First-principles data

crystal  symmetry  case  functional  remark  result
polar orthorhombic (Pca21) HfO2 with Ti on 12.5% of the cation sites  -  (001) film at +2% biaxial strain, one quasi-random Hf28Ti4O64 cell  r2SCAN+rVV10  -  CN_eff(Ti) 5.6; average bond length of Ti 1.989 Å; CN_eff(Hf) 6.5; average bond length of Hf 2.130 Å; CN_eff(O) 3.2; average bond length of O 2.109 Å
HfO2(-111) (monoclinic, clean surface)  -  ordered monolayer of the alcohol C12H26O (R-OH → RO* + H*, R = dodecyl, H* on a surface anion), 4.58 molecules/nm², 2 per cell  optB88-vdW on rev-vdW-DF2 geometries  this kind of calculation missed its lab check; such changes were mostly too negative; protons moved, so the layer isn't quite the equation's product  Φ_coated − Φ_uncoated (step in E_vac at zero band bending) -1.66 eV
hydroxylated α-Al2O3(0001), with 15.3 bridging OH per nm²  -  Si atom (in ClHSi; bonded to H and Cl, and to 2 O of the surface) of the adsorbed product of the step O-H* + O-SiHCl2* → (O)2SiHCl* + HCl (earlier: SiHCl3 binds at O-H and loses Cl as HCl), coverage 0.73 per nm²  r2SCAN ΔSCF on r2SCAN+rVV10 geometries  not checked against measurements; the product may have lower forms  ΔBE(Si 2p3/2) vs. Si bonded to H and 3 Cl in SiHCl3(g) -3.47 eV; initial-state part of the Si 2p3/2 shift (relative to Si bonded to H and 3 Cl in gaseous SiHCl3) -2.73 eV; final-state (screening) part of the Si 2p3/2 shift (relative to Si bonded to H and 3 Cl in gaseous SiHCl3) -0.74 eV
AlN (aluminium nitride)  -  (O_N–V_Al) defect complex, charge 0, spin 1, about Cs symmetry, nucleus: O with 3 Al at 1.82 Å, part of the defect, 3.55 Å from the atom with the most spin  PBEsol on HSE06 geometries  -  isotropic part of the ¹⁷O hyperfine tensor 0.88 MHz; A_dip(¹⁷O) (A∥ = A_iso + 2A_dip) 0.06 MHz; quadrupolar coupling constant χ of oxygen-17 3.23 MHz; spin density integrated over the atom's Voronoi cell 0.001 electrons
amorphous Si3N4, surface groups: 4.3 NH2/nm² + 4.3 NH/nm²  -  reaction N-H* + Ru(tmm)(CO)3 → N-Ru(CO)3(tmm·H)* (Ru(tmm)(CO)3 = tricarbonyl(trimethylenemethane)ruthenium) at a full inhibitor layer of trichloro(propyl)silane (bound by Si(nPr)Cl3 + H* → SiC3H7Cl2* + HCl; 2.6 per nm²), less one molecule per cell,, A = 1.16 nm², P = 10 Pa  transition-state theory on HSE06-D3(BJ)//r2SCAN+rVV10  not checked against measurements; from a constrained structure, not a true saddle; its edge-sharing tetrahedra may be unusually reactive; one patch of a glass that a learned potential made; the slab has a lower form; the true top may be higher; with estimated vibrations  log k (base 10, k in s⁻¹) for the surface reaction from the adsorbed state at 250 °C -2.3
gas-phase dissociative ionization e⁻ + SiH3(nPr) → SiH3 + nPr⁺ (rearranged) + 2 e⁻  -  -  r2SCAN-D4//ωB97X-D3(BJ)  not checked against measurements  0 K thermochemical limit for the reaction 10.51 eV
ZnO (zinc monoxide)  -  V_Zn, charge +1, spin 3/2, about C3v symmetry, nucleus: Zn with 4 O at 1.91 to 2.00 Å, 3.29 Å from the atom with the most spin, mean of 3 alike  PBEsol on HSE06 geometries  the isotropic part lacks core polarization  isotropic hyperfine coupling constant of ⁶⁷Zn -3.10 MHz; Zn-67 anisotropic HFCC A_dip (A∥ = A_iso + 2A_dip) -0.45 MHz
an In vacancy with added H near the interface of amorphous HfO2 on amorphous In3GaZn2O8  -  3.2 Å into the amorphous In3GaZn2O8 from interface 1  TASK  one site in one model; the glass itself may hold the carrier; includes a wider rearrangement of the stack; the same calculation in HSE06 missed its lab check  Fermi level above the amorphous In3GaZn2O8 VBM at which charge states +2 and +1 have equal formation energy 0.12 eV
(110) silicon with HfO2 over an interlayer of SiO2  -  O atom (bonded to 2 Si at 1.62 to 1.65 Å with an angle of 139°; 3.3 Å from the defect's centre; 0.6 Å into the amorphous SiO2 from the Si/SiO2 interface at the channel's lower face) at a Si dangling bond (backed by three Si, a centre of the Pb family) (charge 0; spin moment 1 μB; 0.9 Å into the Si from the Si/SiO2 interface at the channel's lower face) in a stack  PBEsol ΔSCF on HSE06 geometries  atoms' shifts narrowly missed their lab check; one small model of the interface  initial-state contribution to the O 1s core-level shift relative to the same atom without the defect 0.02 eV; final-state (screening) contribution to the O 1s binding energy shift relative to the same atom in the defect-free structure -0.01 eV
wurtzite AlN with Mg on 16.7% of the cation sites and Ta on 8.33% of the cation sites  -  stress-free, one quasi-random Al36Mg8Ta4N48 cell  r2SCAN+rVV10  -  CN_eff(Al) 3.9; average bond length of Al 1.894 Å; CN_eff(Mg) 3.9; average bond length of Mg 2.046 Å; CN_eff(Ta) 3.9; average bond length of Ta 1.943 Å
polar orthorhombic (Pca21) ZrO2 with Gd on 3.12% of the cation sites and Ta on 3.12% of the cation sites  -  at zero stress, single quasirandom Zr30GdTaO64 supercell without domain walls, tensor axes: 1 long axis, 3 along P (P = 0 in fluorite)  r2SCAN+rVV10  not checked against measurements  C44 87 GPa; C55 88 GPa; C66 124 GPa
gaseous C6F6  -  name: hexafluorobenzene  binary-encounter-Bethe (BEB) theory on Hartree-Fock orbitals with an ωB97M-V threshold  not checked against measurements  electron-impact TICS at 12 eV 0.409 Å²; electron-impact TICS at 15 eV 1.02 Å²; electron-impact TICS at 20 eV 2.23 Å²; electron-impact TICS at 30 eV 6.00 Å²; electron-impact TICS at 50 eV 10.7 Å²; electron-impact TICS at 70 eV 12.8 Å²
NH3 on an otherwise clean Co(0001) surface  -  adsorbed as the whole molecule, 1.19 per square nanometre  r2SCAN+rVV10  -  closest bonding distance of adsorbate N to surface Co 2.09 Å; largest change in N–H bond distance upon adsorption 0.003 Å
interfacial W in the Mo(110)/Si3N4(0001) coincidence interface (beta polymorph of Si3N4)  -  1 solute per 1.05 nm², 15:2 surface unit cell match, twist angle 19.5°, Si3N4 strain 3.6% and 1.5%  r2SCAN  not checked against measurements; an idealized interface, with no sites tried inside the Si3N4  minimum segregation energy over all sites, relative to a substitutional site in bulk Mo (negative if bound) -0.02 eV
gaseous GaCl3(py)  -  name: trichloro(pyridine)gallium  PBE0-D3(BJ)//ωB97X-D3(BJ)  not checked against measurements  vertical ionization energy 10.10 eV; adiabatic ionisation energy 9.53 eV; E(neutral) − E(anion) with both at the neutral equilibrium geometry 0.92 eV; EA_adiab 1.42 eV; vertical detachment energy (VDE) of the anion 1.75 eV
reaction Ti(N(CH3)2)3(Cp)* → Ti(N(CH3)2)2(Cp)* + N(CH3)2* on Al-terminated γ-TiAl(110)  -  -  harmonic transition-state theory on RPBE//rev-vdW-DF2  may include the slab's own magnetism; the reactant is unbound in this method, so this means little  base-10 logarithm of the forward reaction rate constant in s⁻¹ at 200 °C 1.5; base-10 logarithm of the forward reaction rate constant in s⁻¹ at 300 °C 3.2; base-10 logarithm of the forward reaction rate constant in s⁻¹ at 400 °C 4.4
ZnCl2* dissociation to ZnCl* + Cl* at the (110) surface of tungsten  -  -  optB88-vdW//rev-vdW-DF2  the same calculation in rev-vdW-DF2 missed its lab check; no saddle was found on the path; a reactant or product has no intact minimum  highest energy on the proposed pathway, relative to the vapour-phase reactant -2.23 eV
LiF (lithium fluoride)  Fm-3m  (110) slab, 15.5 Å thick slab, relaxed (1×1) surface cell, cleaved between planes 1.41 Å apart, both surfaces terminated by Li and F, Li atom 0.11 Å below the topmost atom  r2SCAN  -  outward displacement from the ideal bulk position -0.15 Å; magnitude of the lateral shift from the unrelaxed bulk position 0.00 Å; QTAIM atomic charge 0.92 e; d_min(Li-F) 1.88 Å
the gas-phase dissociation [GaBr3]2 → GaBr3 + GaBr3  -  -  B2GP-PLYP-D3(BJ)//ωB97X-D3(BJ)  not checked against measurements  0 K bond dissociation energy 1.05 eV
a-In-Zn-O (cation ratio In:Zn = 2:1)  -  In atom (with a share of the trapped electrons; neighbours O at 2.14, 2.26, 2.27 and 2.40 Å; nearest metal In at 2.94 Å; 3.17 Å from the defect) at interstitial H (charge -1; as a hydroxyl; nearest metals In at 2.6 Å, Zn at 2.7 Å, In at 2.7 Å, In at 2.7 Å and Zn at 2.8 Å)  LAK on r2SCAN geometries  such values missed their lab check, which had only other elements; a learned potential made the glass; it may ionize in a larger cell; metals trap two of the electrons, and in HSE06 such forms are almost never as stable as charge +1  ¹¹⁵In C_Q -328 MHz; asymmetry ηQ of the quadrupole coupling tensor 0.19
polar o-ZrO2 with 12.5% of the cations replaced by Sn  -  fully relaxed, single Zr28Sn4O64 SQS  LDA  not checked against measurements  a-axis length 5.222 Å; b-axis lattice constant 5.012 Å; cell length c 5.035 Å
a-SiO2 surface at a coverage of 4.1 OH/nm²  -  band of the Si-O stretch of OH bonded to Si (mixed with the motion of the slab's own bonds; the lower in wavenumber of 2 such; one mode per cell) at the reacting site before the step O-H* + SiH2I2 → O-SiH2I* + HI, cell covering 1.5 square nanometres  PBEsol  not checked against measurements; one small patch, and a learned potential made the glass; less sure, as it couples to atoms that were held; rough, from few k-points  per-cell infrared absorption intensity summed over x and y in the surface plane 77 km/mol
Heusler Ni2NbAl  -  geometry optimized at the r²SCAN level  r2SCAN + spin-orbit coupling  the lattice has imaginary phonons at 295 K in one or more functionals  average carrier speed at the Fermi level 3.87 ×10⁵ m/s
organosilicate glass (SiCOH) with CH3/Si = 2/3 (Si27C18O45H54 model)  -  one Xe atom, single-cell bottleneck, center-to-nearest-atom distance 2.39 Å in the pristine glass, closest approach 2.91 Å between Xe and H  r2SCAN on r2SCAN+rVV10 geometries  not checked against measurements; the glass is a bond-switching model  percolation barrier for permeation through the glass, measured from the free gas 0.76 eV; overall diffusion barrier along the optimal minimum-energy path (MEP) through the glass, referenced to the lowest-energy site 0.66 eV